Computed values

Crystal & Space group & Case & Method & Result \\
\hline
InGa5As5Sb & Pm & neutral As interstitial, 24-atom cell, from the pure elements & MACE-MPA-0 (machine-learned potential) & formation energy 2.2 eV \\
MgZnSnO4 & Cm & neutral Mg vacancy (6-fold site), 28-atom cell & optB88-vdW & total magnetic moment per cell 1.991 Bohr magnetons; largest on-site spin moment 0.633 Bohr magnetons \\